Computed values

Within DFT (r2SCAN), Pd8Pt4Ti3Zr (No. 139) is found to have a mixing enthalpy with respect to P4/mmm ZrPtPd2 and P4/mmm TiPtPd2 of 3.874 meV per atom.